DFT results

r2SCAN+D3(BJ)-ATM run on monoclinic F2InO6Se2Tl (Pm) (remark: doubtful: the cell and its end members may not have kept one structure) finished: formation energy referenced to the P21/m phases of InSeO3F and TlSeO3F = 7.050 meV/atom